First-principles data

1. monoclinic TaSiC2 (space group Cm), gallium-on-silicon substitution (site 1 of 2), 1 in 12: optB88-vdW (remark: doubtful: it includes the strain energy of another functional's geometry) substitution energy 0.6 eV
2. Ga4GeSb2Te (space group I-42m), Bi substituting for Sb, 1 in 10: PBEsol substitution energy 0.4 eV
3. triclinic AgVO3 (space group P1), zinc-on-silver substitution (site 2 of 4), 1 in 8: r2SCAN substitution energy -1.1 eV
4. wurtzstannite Cu2HgGeS4, silicon-on-germanium substitution, 1 in 4: LDA (remark: doubtful: it includes the strain energy of another functional's geometry) substitution energy -0.9 eV
5. tetragonal La4GeAs2 (space group I-42d), lead-on-germanium substitution, 1 in 4: HSE06 substitution energy 0.5 eV
6. Ag2InAsTe4 (space group I-4), Bi substituting for As, 1 in 4: r2SCAN substitution energy -0.7 eV
7. thortveitite-type Sc2Ge2O7, niobium-on-germanium substitution, 1 in 6: HSE06 substitution energy -1.5 eV
8. Hf10VSnSb4 (space group C2), Bi substituting for Sb, 1 in 8: r2SCAN substitution energy 1.0 eV